formula & method & remark & result \\
\hline
crystalline Hf$_{3}$Pd/Al$_{2}$O$_{3}$ interface & r2SCAN with HSE06 band edges & a learned potential made the glass; doubtful & Schottky barrier Φ$_{p}$ 4.783 eV \\
Co$_{3}$Ba/ZrO$_{2}$ interface & r2SCAN with HSE06 band edges & a learned potential made the glass; doubtful & Schottky barrier Φ$_{p}$ 4.329 eV \\
Ru$_{3}$Cr/SiO$_{2}$ interface & r2SCAN with HSE06 band edges & a learned potential made the glass; doubtful & Schottky barrier Φ$_{p}$ 4.918 eV \\
crystalline Hf$_{3}$YN$_{4}$/HfSiO$_{4}$ interface, with 7 interfacial O atoms per nm² & r2SCAN with HSE06 band edges & a learned potential made the glass; doubtful & Schottky barrier Φ$_{p}$ 4.07 eV \\
Si$_{0.8}$La$_{0.2}$O$_{1.38}$N$_{0.35}$/GaN gate stack & r2SCAN with hybrid band edges & a learned potential made the glass & valence-band offset (GaN minus Si$_{0.8}$La$_{0.2}$O$_{1.38}$N$_{0.35}$) 0.364 eV \\
Nb$_{3}$Ti/Al$_{2}$O$_{3}$ interface & r2SCAN with HSE06 band edges & a learned potential made the glass; doubtful & Schottky barrier Φ$_{p}$ 4.553 eV \\
TaY on amorphous Al2O3 & r2SCAN with HSE06 band edges & a learned potential made the glass; doubtful & Schottky barrier Φ$_{p}$ 4.921 eV \\
crystalline Ta3ZrN4 on amorphous ZrO2 with 2 O/nm² between them & r2SCAN with HSE06 band edges & a learned potential made the glass; doubtful & Schottky barrier Φ$_{p}$ 3.059 eV \\
largely disordered PtY on amorphous ZrO2 with 4.5 O/nm² between them & r2SCAN with HSE06 band edges & a learned potential made the glass; doubtful & Schottky barrier Φ$_{p}$ 4.24 eV \\
crystalline NbPt on amorphous ZrO2 with 2 O/nm² between them & r2SCAN with HSE06 band edges & a learned potential made the glass; doubtful & Schottky barrier Φ$_{p}$ 3.734 eV \\
Ti$_{0.6}$B$_{0.4}$O$_{1.8}$/GaN gate stack & r2SCAN with hybrid band edges & a learned potential made the glass & valence-band offset (GaN minus Ti$_{0.6}$B$_{0.4}$O$_{1.8}$) 1.204 eV \\
crystalline Ti$_{3}$HfN$_{4}$/HfO$_{2}$ interface, with 4.5 interfacial O atoms per nm² & r2SCAN with HSE06 band edges & a learned potential made the glass; doubtful & Schottky barrier Φ$_{p}$ 3.34 eV \\
CoOs/Al$_{2}$O$_{3}$ interface & r2SCAN with HSE06 band edges & a learned potential made the glass; doubtful & Schottky barrier Φ$_{p}$ 3.736 eV \\
Ta$_{0.6}$Si$_{0.4}$O$_{2.3}$/GaN gate stack & r2SCAN with hybrid band edges & a learned potential made the glass & valence-band offset (GaN minus Ta$_{0.6}$Si$_{0.4}$O$_{2.3}$) 1.401 eV \\
V$_{3}$Ta/HfO$_{2}$ interface & r2SCAN with HSE06 band edges & a learned potential made the glass; doubtful & Schottky barrier Φ$_{p}$ 4.129 eV \\
PbW/ZrO$_{2}$ interface & r2SCAN with HSE06 band edges & a learned potential made the glass; doubtful & Schottky barrier Φ$_{p}$ 3.70 eV \\